Calculated properties

Compound	Space group	System	Functional	Remark	Result
Cs1 Fr2 H4 Pt2 Rb1	Amm2, No. 38	-	r²SCAN	-	Γ-point frequency of the computational cell's topmost phonon branch 1993 cm⁻¹; alloy formation enthalpy from the Amm2 parent compounds Fr3CsPt2H4 and CsRb3Pt2H4 5.188 meV atom⁻¹
Be4 S1 Se3	Amm2, No. 38	-	PBEsol	-	Γ-point frequency of the computational cell's topmost phonon branch 579.6 cm⁻¹; alloy formation enthalpy from the P42/mnm parent compounds BeS and BeSe 9.800 meV atom⁻¹
Hf2 O6 Pb1 Sn1	R3m, No. 160	-	r²SCAN	-	Γ-point frequency of the computational cell's topmost phonon branch 807.8 cm⁻¹; alloy formation enthalpy from the R3c parent compounds PbHfO3 and SnHfO3 2.575 meV atom⁻¹
Ga1 Gd1 Ir3 Y1	R3m, No. 160	-	SevenNet-l3i5 (machine-learned potential)	-	Γ-point frequency of the computational cell's topmost phonon branch 229.0 cm⁻¹; alloy formation enthalpy from the R-3m parent compounds Y2Ir3Ga and Gd2Ir3Ga 0.721 meV atom⁻¹
CdMg2SSe2	Imm2	-	r²SCAN	-	Γ-point frequency of the computational cell's topmost phonon branch 340.7 cm⁻¹
Br2 Cl2 Hg1 K2	C2/m, No. 12	-	PET-OMat-S+D3(BJ) (machine-learned potential)	-	Γ-point frequency of the computational cell's topmost phonon branch 247.3 cm⁻¹
In1 La1 Te2	R3m, No. 160	-	PET-OMat-S (machine-learned potential)	-	Γ-point frequency of the computational cell's topmost phonon branch 127.9 cm⁻¹
BeZnTe2	P-4m2	-	r²SCAN	-	Γ-point frequency of the computational cell's topmost phonon branch 462.4 cm⁻¹; alloy formation enthalpy from the F-43m parent compounds ZnTe and BeTe 19.59 meV atom⁻¹
Mg2 N2 Ni1	Fmmm, No. 69	-	r²SCAN	-	Γ-point frequency of the computational cell's topmost phonon branch 787.6 cm⁻¹; maximum atom-resolved spin moment 1.175 μ_B
rock-salt cadmium monosulfide	-	-	r²SCAN	-	Γ-point frequency of the computational cell's topmost phonon branch 258.7 cm⁻¹
At1 Ba2 Cl1 H2	P4mm, No. 99	-	r²SCAN	-	Γ-point frequency of the computational cell's topmost phonon branch 985.9 cm⁻¹
Sn4S3Se	Pmmm	-	PBEsol	-	Γ-point frequency of the computational cell's topmost phonon branch 208.0 cm⁻¹
Pb2Sn2SeSTe2	Pm	-	LDA	doubtful: differences from other cells or methods may come from unequal k-meshes, smearings or other settings	Γ-point frequency of the computational cell's topmost phonon branch 167.0 cm⁻¹
As1 Cd1 P1 Sr2	P21/m, No. 11	-	r²SCAN	doubtful: a reported test of magnetic order or of stability may not show what is said of it	Γ-point frequency of the computational cell's topmost phonon branch 287.8 cm⁻¹
Hg4 S1 Se7 Zn4	P1, No. 1	-	PBEsol	-	Γ-point frequency of the computational cell's topmost phonon branch 301.7 cm⁻¹; alloy formation enthalpy from the Pna21 parent compounds HgZnS2 and HgZnSe2 1.414 meV atom⁻¹
Cu2 Ge3 O8	C2/m, No. 12	-	revPBE0	not the ground state	Γ-point frequency of the computational cell's topmost phonon branch 744.0 cm⁻¹; maximum atom-resolved spin moment 0.789 μ_B
Be1 Ge1 Na2 S1 Se3	P1, No. 1	-	PBEsol	-	Γ-point frequency of the computational cell's topmost phonon branch 546.1 cm⁻¹; alloy formation enthalpy from the I-4 parent compounds Na2BeGeSe4 and Na2BeGeS4 0.611 meV atom⁻¹; hole eff. mass (directional harmonic avg.) 0.514 m0
In2 Si1 Te4 Zn1	I-42m, No. 121	-	BEEF-vdW	-	Γ-point frequency of the computational cell's topmost phonon branch 328.0 cm⁻¹
tetragonal perovskite strontium zirconium trioxide	-	-	r2SCAN+D3(BJ)-ATM	-	Γ-point frequency of the computational cell's topmost phonon branch 813.7 cm⁻¹
Be4 Se3 Te1	Amm2, No. 38	-	PBEsol	-	Γ-point frequency of the computational cell's topmost phonon branch 567.7 cm⁻¹; alloy formation enthalpy from the P42/mnm parent compounds BeSe and BeTe 27.07 meV atom⁻¹
In2Ga2Al2SbAs5	P1	-	PBEsol	-	Γ-point frequency of the computational cell's topmost phonon branch 351.6 cm⁻¹; alloy formation enthalpy from the Cc parent compounds InGaAlAs3 and InGaAlSb3 6.204 meV atom⁻¹; hole eff. mass (directional harmonic avg.) 0.082 m0
CdZn3Se3Te	Cm	-	HSE06	-	Γ-point frequency of the computational cell's topmost phonon branch 197.6 cm⁻¹
CsCl-type RuHf	-	-	PBEsol	-	Γ-point frequency of the computational cell's topmost phonon branch 209.0 cm⁻¹; isotropic Poisson ratio (VRH) 0.289; isotropic aggregate VP 5.032 km/s; polycrystalline shear wave velocity 2.743 km/s; elastic-constant Debye temperature TD 358.2 K
Ag3 As2 Na3	R-3m, No. 166	-	HSE06	-	Γ-point frequency of the computational cell's topmost phonon branch 253.2 cm⁻¹
Cd3 S1 Te3 Zn1	Pmm2, No. 25	-	HSE06	-	Γ-point frequency of the computational cell's topmost phonon branch 255.5 cm⁻¹; alloy formation enthalpy from the Pmm2 parent compounds Cd3ZnS4 and Cd3ZnTe4 37.57 meV atom⁻¹
Hf1 I6 V1	C2/m, No. 12	biaxial ε∥ = +1.5%, (0001) plane	rVV10	-	Γ-point frequency of the computational cell's topmost phonon branch 202.8 cm⁻¹; maximum atom-resolved spin moment 2.495 μ_B; strain energy 1.616 meV atom⁻¹; mean in-plane stress σ∥ (positive = tensile) 0.446 GPa
Ag1 Cu1 Ga2 S2 Te2	C2, No. 5	-	HSE06	-	Γ-point frequency of the computational cell's topmost phonon branch 321.0 cm⁻¹
SiGe3	Imm2	-	r²SCAN	-	Γ-point frequency of the computational cell's topmost phonon branch 398.8 cm⁻¹; mixing energy relative to Si and Ge in the P63/mmc structure 7.288 meV atom⁻¹
CsRbH2Se2	P1	-	PBEsol	-	Γ-point frequency of the computational cell's topmost phonon branch 2284 cm⁻¹; alloy formation enthalpy from the P-1 parent compounds CsHSe and RbHSe 5.550 meV atom⁻¹
Ag1 Br6 Ca1 Li1 Pb1	R3, No. 146	-	r²SCAN	-	Γ-point frequency of the computational cell's topmost phonon branch 205.6 cm⁻¹; alloy formation enthalpy from the R3 parent compounds Li2CaPbBr6 and Ag2CaPbBr6 2.358 meV atom⁻¹
Cd2 Mg1 S2 Se4 Zn3	P1, No. 1	-	HSE06	-	Γ-point frequency of the computational cell's topmost phonon branch 344.3 cm⁻¹; alloy formation enthalpy from the Imm2 parent compounds CdZn2SSe2 and CdMg2SSe2 3.597 meV atom⁻¹
Nb1 O1 S5 Sn1 Ta1	Cm, No. 8	-	SevenNet-0 (machine-learned potential)	-	Γ-point frequency of the computational cell's topmost phonon branch 438.5 cm⁻¹